Simulation summary

| Crystal | Space group | Theory | Remark | Longitudinal speed of sound in a polycrystal [km/s] | Transverse speed of sound in a polycrystal [km/s] | Elastic Debye temperature [K] |
|---|---|---|---|---|---|---|
| BAlPSb | I212121 | PET-OMat-S (machine-learned potential) | - | 6.102 | 3.550 | 435.8 |
| Co2Pd3Ni3 | Pmmm | r²SCAN | - | 5.348 | 2.701 | 388.2 |
| tetragonal Al5Cu3NiIr | P4mm, #99 | r²SCAN | doubtful | 5.700 | 2.856 | 407.9 |
| orthorhombic NiNa2S2 | Ibam, #72 | GGA-PBEsol | not the ground state | 4.503 | 2.229 | 278.8 |